Within optB86b-vdW, tetragonal Hf3 N7 Ti1 Zr3 in I4mm (remark: doubtful: it includes the strain energy of another functional's geometry) is found to have a formation energy of -1.96 eV/atom.
A neutral vacant Sc site in hexagonal Sc1 Se1 in P6_3/mmc (Sc-rich limit, 32-atom supercell) was studied in HSE06 (remark: doubtful: it includes the strain energy of another functional's geometry), where its formation energy equals 0.58 eV.
Within r2SCAN, a (11-20)-oriented rhombohedral Co1 Cu4 Ni1 surface in R-3m (film 3.8 angstroms in thickness) (remark: doubtful) is found to have a work function of 4.54 eV.
Within r2SCAN, the (001) surface of BiMnO3 in Pnma (5.4 Å film) is found to have a net magnetic moment of 0.80 μB/atom.
tetragonal Hf2 Pd1 Si2 in P4/mbm was studied in SG4, where its density of states within about 0.4 eV of the Fermi level equals 0.343 states/eV per atom.
Within optB88-vdW, a Ru substitutional on Ir in trigonal Ge4 Ir1 in P3_121 (1 in every 6 substituted) is found to have a density of states within about 0.4 eV of the Fermi level of 0.261 states/eV per atom.
a (010)-oriented monoclinic Bi1 Cs1 N1 surface in C2/m (film 8.1 angstroms in thickness) was studied in r2SCAN+SOC, where its theoretical band gap equals 0.00 eV.
a (10-10)-oriented hexagonal Cu5 In1 surface in P-62m (film 4.0 angstroms in thickness) was studied in HISS, where its density of states within about 0.2 eV of the Fermi level equals 0.273 states/eV per atom.
Within HSE06, a Cl substitutional on Se (site 2 of 2) in orthorhombic Pb8 S1 Se6 Te1 in Cmmm (1 in every 12 substituted) is found to have a substitution energy of 0.03 eV.
A Sb substitutional on As (9-fold site) in hexagonal As4 Rh6 Sr1 in P-6m2 (1 in every 12 substituted) was studied in r2SCAN, where its substitution energy equals 0.37 eV.
Within LDA, a Mg substitutional on Zn in rhombohedral Ag1 In1 Sc4 Zn2 in R-3m (1 in every 8 substituted) is found to have a density of states within about 0.4 eV of the Fermi level of 0.924 states/eV per atom.
A neutral vacant H site in a sheet of Cd2 H2 O3 (supercell of 28 atoms) was studied in HISS (remark: doubtful), where its ionization energy equals 5.25 eV.
Within PET-OMat-S (machine-learned potential), a neutral Mn-on-Ga antisite (6-fold site) in MnFe6Ga6 in Immm (26-atom cell, from the pure elements) is found to have a formation energy of 0.84 eV.
a (0001)-oriented hexagonal Fe1 Ni3 surface in P6_3/mmc (film 4.0 angstroms in thickness) was studied in PBEsol, where its work function equals 5.14 eV.
O substituting for N (site 1 of 3) in BaSr2MoN4 in Pmn21 (1 in 16) was studied in r2SCAN, where its lattice constant a equals 8.125 Å, its lattice constant b equals 6.794 Å, its lattice constant c equals 5.866 Å, its mean distance from the doped site to its nearest neighbour equals 2.062 Å and its change in volume per atom equals -0.050 %.
a (11-20)-oriented hexagonal Fe1 H3 Na1 surface in P6_3/mmc (film 7.5 angstroms in thickness) was studied in PBEsol+DMFT, where its largest lasting moment of a d shell in the paramagnet equals 1.413 μB and its largest instantaneous moment of a d shell equals 1.982 μB.
orthorhombic O8 Ru1 Sr4 Ti1 in Cmmm was studied in BEEF-vdW (remark: doubtful: it includes the strain energy of another functional's geometry), where its energy of mixing from Sr2TiO4 and Sr2RuO4 in the I4/mmm structure equals -6.877 meV/atom.
a (001)-oriented pyrite-type FeTe2 surface in Pa-3 (film 9.3 angstroms in thickness) was studied in r2SCAN+rVV10, where its ionization energy equals 4.93 eV.
Within HSE06, a C substitutional on Zn in ZnAl2O4 spinel in Fd-3m (1 in every 8 substituted) is found to have a theoretical widest gap near the Fermi level of 4.156 eV and a theoretical gap between filled and empty levels of 4.156 eV.
Within SOGGA11, cubic Ge1 Nb6 Pt1 in Pm-3 is found to have a density of states within about 0.4 eV of the Fermi level of 1.207 states/eV per atom.
Within rVV10, Sn2Se3Te in Pm (remark: doubtful: it relaxed to a cell whose proportions differ from the given one's by over 8%) is found to have a volume of 28.4 Å³/atom.
Within HSE06, BaSrCrO4 in P21/m is found to have a mean electron effective mass of 1.08 m_e.
monoclinic Ba1 Ir1 O2 Pt1 S4 in C2 was studied in SevenNet-0 (machine-learned potential), where its shear modulus (Hill average) equals 6.47 GPa, its Young's modulus (Hill average) equals 18.36 GPa, its highest zone-centre vibration of the computed cell equals 618.7 cm⁻¹, its Poisson's ratio (Hill average) equals 0.419, its longitudinal speed of sound in a polycrystal equals 2.758 km/s and its transverse speed of sound in a polycrystal equals 1.027 km/s.
Within HSE06, a (100)-oriented tetragonal Ba2 Br1 In1 O3 surface in P4/nmm (film 8.5 angstroms in thickness) is found to have an ionization energy of 5.73 eV.
orthorhombic B1 C7 K8 in C222 (dopants close together) was studied in PBEsol (remark: doubtful), where its theoretical widest gap near the Fermi level equals 1.143 eV.
monoclinic Co8 Ge1 Si3 in Pm was studied in HSE06 (remark: doubtful: the cells may be in different spin or electronic states, so their differences needn't come from the stated change), where its density of states within about 0.4 eV of the Fermi level equals 0.233 states/eV per atom, its spin polarisation near the Fermi level equals 6.46 % and its largest spin moment on one atom equals 1.600 μB.
Within PBEsol, monoclinic Ag3 Ca1 Ga3 in P2_1/m is found to have a density of states within about 0.4 eV of the Fermi level of 0.370 states/eV per atom.
Within r2SCAN, a (110)-oriented half-Heusler TiRhSb surface (film 4.3 angstroms in thickness) is found to have a surface energy of 1.58 J/m2.
Within HSE06, a Si substitutional on Ga (site 7 of 7) in orthorhombic As3 Ga7 P3 Sb1 in Imm2 (1 in every 14 substituted) (remark: doubtful) is found to have a theoretical widest gap near the Fermi level of 0.821 eV.
Within optPBE-vdW, monoclinic Bi1 Ca2 Hf1 O6 in C2/m (remark: doubtful: it includes the strain energy of another functional's geometry) is found to have a formation energy of -2.78 eV/atom.
A neutral Li-on-Mo antisite in O3-LiMoO2 (supercell of 28 atoms) was studied in PBEsol, where its density of states within about 0.4 eV of the Fermi level equals 0.209 states/eV per atom.
A sheet of MnS2O6F2 in P-3 (2 layers) was studied in LDA+U, where its net magnetic moment equals 0.45 μB/atom.